| Crystal | System | Functional | Remark | Result |
|---|---|---|---|---|
| Si–N bond-breaking reaction of Si(NHSiH₃)F₂-NHSiH₃ (a cluster representing silicon nitride) with HF and HCl in water | 3 more waters included explicitly, 1 mol dm⁻³ etchant with its components already associated, proceeds associatively | PBE0-D3(BJ)/SMD//B3LYP-D4 | this method missed its lab check | Gibbs energy of the reactant complex relative to the separated reactants (25 °C) 23.6 kJ/mol; Gibbs energy of the first transition state relative to the separated reactants (Si-F forms and H transfer, 25 °C) 44.7 kJ/mol; Gibbs energy of the first intermediate relative to the separated reactants (adduct, 25 °C) -9.0 kJ/mol; Gibbs energy of the second intermediate relative to the separated reactants (adduct, 25 °C) -8.6 kJ/mol; Gibbs energy of the second transition state relative to the separated reactants (2 H transfers, 25 °C) 0.3 kJ/mol; Gibbs energy of the third intermediate relative to the separated reactants (adduct, 25 °C) -9.7 kJ/mol |
| GaN | Ca_{Ga}, charge +1, spin 1, about Cs symmetry, nucleus: Ca with 4 N at 2.19 to 2.26 Å, part of the defect, 2.26 Å from the atom with the most spin | PBEsol on HSE06 geometries | - | net spin on the atom (in its Voronoi cell) 0.056 electrons |
| bare monoclinic ZrO₂(001) substrate | ordered monolayer of the phosphonic acid C4H11O3P (R-PO(OH)2 → RPO3H* + H*, R = butyl, H* on a surface anion), areal density 2.48 nm⁻², 2-molecule supercell | optB88-vdW on rev-vdW-DF2 geometries | not checked against measurements; the surface may rebuild to a lower form; protons moved, so the layer isn't quite the equation's product; includes a rearrangement of the surface | reaction energy per molecule (from the uncoated surface and the gas, negative if favourable) -4.04 eV |
| a free-standing (001) film of 6 cation layers cut from tetragonal (P42/nmc) Hf0.5Zr0.5O2 | indexed on a 3.6 × 3.6 × 5.2 Å cell, Hf and Zr in alternate planes, with 4 H2O taken up on each face per 26 Å² cell | HSE06 on r2SCAN+rVV10 geometries | the same calculation in r2SCAN+rVV10 missed its lab check; the bare film is only metastable; it may have no barrier to the lower form; only metastable | energy change from the bare film (per H2O taken up, negative if favorable) -0.709 eV |
| Ga₂O₃ (amorphous) | Ga atom (bonded to 5 O; 2.70 Å from the defect) at interstitial H (charge -1; as a hydroxyl; nearest metals Ga at 2.4 Å, Ga at 2.5 Å, Ga at 2.7 Å, Ga at 2.9 Å and Ga at 3.2 Å) | HSE06 on r2SCAN geometries | such values missed their lab check; a learned potential made the glass; metals trap two of the electrons; includes a lasting rearrangement of the glass | quadrupole coupling C_Q of ⁷¹Ga 19.7 MHz |
| zinc blende ZnS with Ca on 8.33% of the cation sites | stress-free, one quasi-random Zn44Ca4S48 cell | DFT-r2SCAN | not checked against measurements | lattice constant a 5.459 Å |
| α-cristobalite SiO₂(101) surface with 4.9 single silanol groups per nm² | band of the O-C stretch of CH3 bonded to O (2 modes per cell) at the reacting site after the step O-H* + SiPh(OMe)3 → O-SiPh(OMe)2* + MeOH, cell area 1.6 nm² | DFT-PBEsol | not checked against measurements; another conformer than in r2SCAN+rVV10; the product may have lower forms | infrared intensity (per cell, field normal to the surface) 140 km/mol |
| bare Mo(110) | C atom (bonded to H and 2 C, and to 3 Mo of the surface; one of 2 alike) of intact adsorbed Mo(C6H6)2, coverage 0.89 per nm² | r2SCAN ΔSCF on r2SCAN+rVV10 geometries | its lab check passed, but had no case like this; partly dissociated, with a bond stretched by over 18% | core-level C 1s binding energy (from the Fermi level, calibrated to one measured line) 284.43 eV |